First-principles data

compound & space group & case & measured & theory & remark & result \\
\hline
NiAs-type barium oxide & P6$_{3}$/mmc & - & - & DFT (r2SCAN) & - & cell volume per atom 21.2 Å3/atom \\
Y$_{2}$Ni$_{2}$O$_{7}$ & Fd-3m & temperature: 300, grain: 50 & - & DFT (r2SCAN) & - & c-axis κ$_{lat}$ at 300 K from first-principles Boltzmann transport (r²SCAN) 9.97 W m⁻¹ K⁻¹; r2SCAN lattice thermal conductivity for 50 nm grains normalized to the bulk value at 300 K 48 % \\
HgAl$_{2}$SiSb$_{4}$(001) surface & I-42m & - & - & DFT (r2SCAN) & may be polar & surface energy γ 0.63 J/m² \\
Gd$_{2}$CuTiO$_{6}$ & Pmc2$_{1}$ & - & - & r²SCAN+U & - & volumetric mass density 6.56 g/cm3; energy above the convex hull of competing phases 37 meV/atom \\
Ga$_{3}$GeAs$_{3}$ & R3 & - & - & DFT (r2SCAN) & - & cell volume per atom 22.9 Å3/atom \\
BiSb2Te4 & R-3m & - & - & vdW-DF-cx & - & volumetric mass density 7.25 g/cm3; total DOS at the Fermi energy 0.479 per eV per atom \\
γ-MoC & P-6m2 & spin-orbit: if heavy & MoC (hexagonal): resistivity 50 μΩ cm & phonons alone in r²SCAN, at 300 K & - & electron-phonon resistivity ρ$_{e}$-ph at T = 300 K 8.44 μΩ cm; electronic mean free path ℓ at T = 300 K from r²SCAN, with any spin–orbit coupling correction included 22.5 nm \\
Mg$_{2}$Ni$_{4}$SnSb & P4/mmm & - & - & r²SCAN, harmonic & - & r2SCAN frequency of the lowest optical mode at Γ (negative values denote imaginary frequencies) 66 cm-1; highest Γ-point phonon frequency without LO-TO splitting (r2SCAN) 294 cm-1; lowest wavenumber of the cell-doubling phonons calculated with r2SCAN (negative if imaginary) 47 cm-1; max. imag. phonon freq. (r2SCAN, listed as negative, 0 if none) 0 cm-1; phonon cutoff frequency from r2SCAN 296 cm-1; average phonon frequency ⟨ω⟩ calculated with r2SCAN 165 cm-1 \\
SrLa$_{7}$Ni$_{4}$Se$_{8}$S$_{8}$ & Cm & gap: HSE06, wavelength: 248, period: 100, width: 30, height: 150 & - & Meep, on PBEsol & - & ER of the wire-grid polarizer (WGP) at 248 nm 38.4 dB; 248 nm transmittance as a wire-grid polarizer 43 % \\
Bi2Ti2O7 & P31 & (0001) surface & - & DFT (r2SCAN) & perhaps lowered by a distortion & surface energy γ 0.84 J/m² \\
3R-silver cobalt oxide(01-18) surface & - & no spin & - & r²SCAN+U & - & surface energy γ 1.69 J/m² \\
AgHgBeInTe4 & I-4 & - & - & evGW0 from r²SCAN & - & E$_{g}$^dir (evGW₀) 1.17 eV \\